First-principles data

With DFT (LDA), we obtain for ScFeCl6 (R3) a lowest Γ-point phonon frequency excluding acoustic modes (imaginary reported as negative) of 84.08 cm⁻¹.
With DFT-PBEsol, we obtain for Li2NbBiO6 (R-3) a lowest Γ-point phonon frequency excluding acoustic modes (imaginary reported as negative) of 126.8 cm⁻¹.
With MEAM (force field), we obtain for Ni3Pd2 (Immm) a lowest Γ-point phonon frequency excluding acoustic modes (imaginary reported as negative) of 110.4 cm⁻¹.
With SevenNet-l3i5 (machine-learned potential), we obtain for ReCoP (Pnma) a lowest Γ-point phonon frequency excluding acoustic modes (imaginary reported as negative) of 67.94 cm⁻¹.
Calculations on AlCuAg (P3m1) with PET-MAD-S 1.6 (machine-learned potential) yield a lowest Γ-point phonon frequency excluding acoustic modes (imaginary reported as negative) of 78.67 cm⁻¹.
With DFT-PBE, we obtain for GaInS3 (R32) a lowest Γ-point phonon frequency excluding acoustic modes (imaginary reported as negative) of 63.72 cm⁻¹.
With EAM (force field), we obtain for Cu2NiCo2 (Immm) a lowest Γ-point phonon frequency excluding acoustic modes (imaginary reported as negative) of 100.6 cm⁻¹.
With DFT-PBEsol, we obtain for GaInCu2O4 (P-3m1) a lowest Γ-point phonon frequency excluding acoustic modes (imaginary reported as negative) of 41.26 cm⁻¹.
Calculations on AlIn2P2Sb (Imm2) with PET-OMat-S (machine-learned potential) yield a lowest Γ-point phonon frequency excluding acoustic modes (imaginary reported as negative) of 53.54 cm⁻¹.
Calculations on Hf5C2N3 (R-3m) with DFT-PBE yield a lowest Γ-point phonon frequency excluding acoustic modes (imaginary reported as negative) of 71.83 cm⁻¹.
With MACE-MPA-0 (machine-learned potential), we obtain for Al2PtCo (P21) a lowest Γ-point phonon frequency excluding acoustic modes (imaginary reported as negative) of 97.25 cm⁻¹.
With PET-OMAD-S (machine-learned potential), we obtain for VWN2 (Imm2) a lowest Γ-point phonon frequency excluding acoustic modes (imaginary reported as negative) of 261.0 cm⁻¹.
Calculations on Bi2AuAgSr2 (P-6m2) with PET-OMAD-S (machine-learned potential) yield a lowest Γ-point phonon frequency excluding acoustic modes (imaginary reported as negative) of -25.31 cm⁻¹.
With PET-OMat-S (machine-learned potential), we obtain for WMoSi4 (Cmmm) a lowest Γ-point phonon frequency excluding acoustic modes (imaginary reported as negative) of 183.2 cm⁻¹.
With PET-OMat-S (machine-learned potential), we obtain for Al5P2As3 (Imm2) a lowest Γ-point phonon frequency excluding acoustic modes (imaginary reported as negative) of 78.78 cm⁻¹.
Calculations on IrTiO4 (P21/c) with MACE-MPA-0 (machine-learned potential) yield a lowest Γ-point phonon frequency excluding acoustic modes (imaginary reported as negative) of -106.0 cm⁻¹.
Calculations on NiIrTi2Ge2 (Pmn21) with PET-OMat-S (machine-learned potential) yield a lowest Γ-point phonon frequency excluding acoustic modes (imaginary reported as negative) of 70.32 cm⁻¹.
With PET-MAD-S 1.6 (machine-learned potential), we obtain for Sn2CuAu (P-3m1) a lowest Γ-point phonon frequency excluding acoustic modes (imaginary reported as negative) of 69.66 cm⁻¹.
With DFT-PBE, we obtain for W2MoSi6 (Fmmm) a lowest Γ-point phonon frequency excluding acoustic modes (imaginary reported as negative) of 135.9 cm⁻¹.
Calculations on SbNbN2Cl2 (R3m) with PBE+D3(BJ) yield a lowest Γ-point phonon frequency excluding acoustic modes (imaginary reported as negative) of 84.44 cm⁻¹.
Calculations on Al3Ga2As3Sb2 (R3m) with DFT-PBEsol yield a lowest Γ-point phonon frequency excluding acoustic modes (imaginary reported as negative) of 36.96 cm⁻¹.
Calculations on Nb3Ta2CN4 (I4/mmm) with PET-OMat-S (machine-learned potential) yield a lowest Γ-point phonon frequency excluding acoustic modes (imaginary reported as negative) of 58.14 cm⁻¹.
With PBE+D3(BJ), we obtain for GaIn2Se3 (P1) a lowest Γ-point phonon frequency excluding acoustic modes (imaginary reported as negative) of 42.48 cm⁻¹.
With SevenNet-l3i5 (machine-learned potential), we obtain for Hf2In2O7 (C2/m) a lowest Γ-point phonon frequency excluding acoustic modes (imaginary reported as negative) of 44.14 cm⁻¹.
Calculations on SnGeSi4 (Imm2) with PET-OMat-S (machine-learned potential) yield a lowest Γ-point phonon frequency excluding acoustic modes (imaginary reported as negative) of 76.99 cm⁻¹.
With DFT-PBEsol, we obtain for Al2AgCo (P4/mmm) a lowest Γ-point phonon frequency excluding acoustic modes (imaginary reported as negative) of 90.99 cm⁻¹.
With DFT (LDA), we obtain for TaMoN2 (P-3m1) a lowest Γ-point phonon frequency excluding acoustic modes (imaginary reported as negative) of 176.9 cm⁻¹.
Calculations on Sn4Cu (Ccce) with MACE-MPA-0 (machine-learned potential) yield a lowest Γ-point phonon frequency excluding acoustic modes (imaginary reported as negative) of 23.95 cm⁻¹.
Calculations on Hf3ZrSSe7 (Cm) with PET-MAD-S 1.6+D3(BJ) (machine-learned potential) yield a lowest Γ-point phonon frequency excluding acoustic modes (imaginary reported as negative) of 43.97 cm⁻¹.
With PET-OMat-S (machine-learned potential), we obtain for SnGe2SeTe2 (P3m1) a lowest Γ-point phonon frequency excluding acoustic modes (imaginary reported as negative) of 43.32 cm⁻¹.
With DFT-PBEsol, we obtain for Ru2GeSi (P21) a lowest Γ-point phonon frequency excluding acoustic modes (imaginary reported as negative) of 135.6 cm⁻¹.
Calculations on InYTe2Cl2 (Pc) with PET-OMat-S+D3(BJ) (machine-learned potential) yield a lowest Γ-point phonon frequency excluding acoustic modes (imaginary reported as negative) of 36.28 cm⁻¹.